Calculated properties

* La4Ni15Br (#166): r2SCAN meta-GGA (remark: the magnetic order is undecided) total magnetic moment per atom 0.00 μB/atom